Simulation summary

Task: estimate the PBEsol result for orthorhombic SrPbZr$_{2}$O$_{6}$ (strontium lead zirconium oxide) [Pmm2] (remark: doubtful).
Answer: CBM effective mass 1.13 m₀

Q: What does GLLB-SC give for tetragonal Sr$_{2}$TiSnO$_{6}$ (strontium titanium tin oxide) [I4/m]?
A: The CBM effective mass is 0.68 m₀.

Task: estimate the WC result for Cd2Zn3S3Se2 [R3m] (+1.6% biaxial strain in the (0001) plane, other dimensions held).
Answer: CBM effective mass 0.12 m₀

Q: What does r2SCAN give for trigonal CdZnO$_{2}$ (cadmium zinc oxide) [P3m1]?
A: The CBM effective mass is 0.10 m₀.

Q: What does PBEsol give for Si3Ge5 [P-43m]?
A: The CBM effective mass is 0.10 m₀.

Q: What does PBEsol give for CaLa2TiO6 [P21/c] (-1.5% uniaxial strain along [010]) (remark: doubtful: the differences between the cells may be largely numerical noise or rounding)?
A: The CBM effective mass is 1.64 m₀.

Task: estimate the PBEsol result for cubic carbon [Fd$\bar{3}$m] (-3% biaxial strain in the (001) plane, other dimensions held).
Answer: CBM effective mass 0.39 m₀
Measurements on unstrained C (diamond, Fd-3m) find an electron mass of 0.386 m_e (single crystal, conductivity, time-resolved cyclotron resonance).

Q: What does SCAN give for hexagonal WMoSe$_{4}$ (tungsten molybdenum selenide) [P$\bar{6}$m2]?
A: The CBM effective mass is 0.55 m₀.

Task: estimate the AM05 result for Sc2GaN3 [P3m1].
Answer: CBM effective mass 0.32 m₀

Task: estimate the r2SCAN result for trigonal InGaN$_{2}$ (indium gallium nitride) [P3m1] (-1.5% biaxial strain in the (11-20) plane).
Answer: CBM effective mass 0.09 m₀

Q: What does PBEsol+D3 give for pyrite-type SnO2 [Pa-3] (at 6 GPa)?
A: The CBM effective mass is 0.11 m₀.
In the lab, SnO2 (P42/mnm) at ambient pressure shows an electron mass of 0.3 m_e (density-of-states).

Q: What does GFN1-xTB (tight binding) give for B6N5P [R3] (-3.6% biaxial strain in the (0001) plane)?
A: The CBM effective mass is 0.73 m₀.